Calculated properties

## MgSnTe<sub>2</sub> (space group P4/mmm)
vdW-DF-cx results
ρ: 5.69 g/cm³
Fermi-level density of states: 0.08 per eV per atom

## Li3MgSn4 (space group P4/mmm)
PBEsol results
ρ: 5.14 g/cm³
Fermi-level density of states: 0.35 per eV per atom

## LaLuSe<sub>3</sub> (space group Cmcm)
rev-vdW-DF2 results
ρ: 6.93 g/cm³
energy above the lowest-energy combination of other phases: -15 meV per atom

## Tl<sub>2</sub>(OH)Cl (space group P2<sub>1</sub>/m)
r2SCAN results
ρ: 6.98 g/cm³
energy above the lowest-energy combination of other phases: 15 meV per atom
E<sub>coh</sub>: 3.10 eV per atom

## IrPtSnSb (space group P3m1)
r2SCAN results
ρ: 13.06 g/cm³
energy above the lowest-energy combination of other phases: 62 meV per atom
E<sub>coh</sub>: 5.06 eV per atom
Fermi-level density of states: 0.38 per eV per atom

## RuSi<sub>2</sub>P<sub>2</sub> (space group Cc)
r2SCAN results
ρ: 4.55 g/cm³
energy above the lowest-energy combination of other phases: 106 meV per atom
E<sub>coh</sub>: 4.87 eV per atom

## HfTaTc (space group Cmcm)
r2SCAN results
ρ: 14.36 g/cm³
E<sub>coh</sub>: 7.26 eV per atom
Fermi-level density of states: 0.77 per eV per atom

## Li2BaPd2 (space group P4/mmm)
PBEsol results
ρ: 5.90 g/cm³
Fermi-level density of states: 0.30 per eV per atom

## Na<sub>3</sub>Ir<sub>4</sub>Ge<sub>4</sub> (space group I-43m)
r2SCAN results
ρ: 8.79 g/cm³
energy above the lowest-energy combination of other phases: 40 meV per atom
E<sub>coh</sub>: 4.67 eV per atom
Fermi-level density of states: 0.49 per eV per atom

## NaGeTe (space group P4/nmm)
r2SCAN results
ρ: 4.73 g/cm³
energy above the lowest-energy combination of other phases: 383 meV per atom
E<sub>coh</sub>: 2.65 eV per atom
Fermi-level density of states: 0.37 per eV per atom

## RbKPb<sub>2</sub>O<sub>3</sub> (space group R32)
r2SCAN results
ρ: 5.90 g/cm³
energy above the lowest-energy combination of other phases: 27 meV per atom
E<sub>coh</sub>: 3.63 eV per atom

## LiMg2Al2B10 (space group P6/mmm)
r2SCAN results
ρ: 2.69 g/cm³
energy above the lowest-energy combination of other phases: 31 meV per atom
E<sub>coh</sub>: 5.11 eV per atom
Fermi-level density of states: 0.15 per eV per atom

## La<sub>2</sub>Ni<sub>4</sub>GeP<sub>3</sub> (space group P4mm)
r2SCAN results
ρ: 7.08 g/cm³
energy above the lowest-energy combination of other phases: 34 meV per atom
E<sub>coh</sub>: 5.03 eV per atom
Fermi-level density of states: 0.46 per eV per atom

## NaBaPdH3 (space group P63/mmc)
r2SCAN results
ρ: 4.64 g/cm³
energy above the lowest-energy combination of other phases: -8 meV per atom
E<sub>coh</sub>: 2.88 eV per atom

## Mn<sub>2</sub>Ga<sub>2</sub>O<sub>7</sub> (space group Fd-3m)
r²SCAN+U results
ρ: 5.77 g/cm³
energy above the lowest-energy combination of other phases: 197 meV per atom

## Li2CuB (space group P-3m1, #164)
r²SCAN+rVV10 results
ρ: 2.93 g/cm³
energy above the lowest-energy combination of other phases: 172 meV per atom
E<sub>coh</sub>: 3.37 eV per atom
Fermi-level density of states: 0.24 per eV per atom

## Cs<sub>3</sub>VS<sub>4</sub> (space group Pnma)
r²SCAN+rVV10 results
ρ: 3.58 g/cm³
energy above the lowest-energy combination of other phases: -103 meV per atom
E<sub>coh</sub>: 3.90 eV per atom

## Ti<sub>3</sub>Mn<sub>3</sub>BP<sub>2</sub> (space group P-62m)
r2SCAN results
ρ: 5.79 g/cm³
E<sub>coh</sub>: 4.97 eV per atom
Fermi-level density of states: 0.486 per eV per atom

## CsKPdSe<sub>2</sub> (space group Pmmn)
r²SCAN+rVV10 results
ρ: 5.00 g/cm³
energy above the lowest-energy combination of other phases: 4 meV per atom
E<sub>coh</sub>: 3.37 eV per atom

## LiRaF<sub>3</sub> (space group Pm-3m)
r²SCAN+rVV10 results
ρ: 7.24 g/cm³
energy above the lowest-energy combination of other phases: -46 meV per atom
E<sub>coh</sub>: 4.98 eV per atom

## KVBr<sub>6</sub> (space group Pa-3)
r²SCAN+rVV10 results
ρ: 3.82 g/cm³
energy above the lowest-energy combination of other phases: 92 meV per atom
E<sub>coh</sub>: 2.85 eV per atom

## MoBr<sub>2</sub>F<sub>2</sub> (space group Cmmm)
rev-vdW-DF2 results
ρ: 4.67 g/cm³
energy above the lowest-energy combination of other phases: 75 meV per atom
Fermi-level density of states: 0.92 per eV per atom

## KSc<sub>3</sub>Bi<sub>2</sub>Te<sub>2</sub> (space group R-3m)
PBEsol results
ρ: 6.13 g/cm³
Fermi-level density of states: 0.19 per eV per atom

## RbNbO2Cl2 (space group P21/m)
r²SCAN+rVV10 results
ρ: 3.69 g/cm³
energy above the lowest-energy combination of other phases: 69 meV per atom
E<sub>coh</sub>: 5.07 eV per atom

## Ba7In2SbN2 (space group Cmmm)
r²SCAN+rVV10 results
ρ: 5.56 g/cm³
energy above the lowest-energy combination of other phases: 34 meV per atom
E<sub>coh</sub>: 3.57 eV per atom
Fermi-level density of states: 0.31 per eV per atom

## La<sub>2</sub>Ga<sub>3</sub>Ge<sub>4</sub> (space group Cmce)
r2SCAN results
ρ: 6.76 g/cm³
energy above the lowest-energy combination of other phases: 86 meV per atom
E<sub>coh</sub>: 4.04 eV per atom
Fermi-level density of states: 0.25 per eV per atom

## Pd<sub>2</sub>HgCd (space group I4/mmm)
r2SCAN results
ρ: 12.71 g/cm³
E<sub>coh</sub>: 2.79 eV per atom
Fermi-level density of states: 0.235 per eV per atom

## La2CF (space group I41/amd)
r2SCAN results
ρ: 6.53 g/cm³
energy above the lowest-energy combination of other phases: 85 meV per atom
E<sub>coh</sub>: 5.68 eV per atom
Fermi-level density of states: 0.35 per eV per atom

## Cs2SiTe3 (space group C2/m)
r2SCAN results
ρ: 4.06 g/cm³
energy above the lowest-energy combination of other phases: -7 meV per atom
E<sub>coh</sub>: 3.00 eV per atom

## lanthanum hexaboride (LaB<sub>6</sub>) (space group Pm-3m)
r2SCAN results
ρ: 4.73 g/cm³
energy above the lowest-energy combination of other phases: -183 meV per atom
E<sub>coh</sub>: 6.50 eV per atom
Fermi-level density of states: 0.11 per eV per atom
experiment: density = 4.722 g/cm³ (X-ray density), cohesive energy = 6.249 eV per atom (atomisation enthalpy at 298 K, laser-induced fluorescence)

## PdPtHfS<sub>6</sub> (space group Cm)
optB86b-vdW results
ρ: 6.21 g/cm³
energy above the lowest-energy combination of other phases: 169 meV per atom
Fermi-level density of states: 0.40 per eV per atom

## Ba<sub>3</sub>SiS (space group Pm-3m)
r2SCAN results
ρ: 3.75 g/cm³
energy above the lowest-energy combination of other phases: 354 meV per atom
E<sub>coh</sub>: 3.63 eV per atom
Fermi-level density of states: 0.05 per eV per atom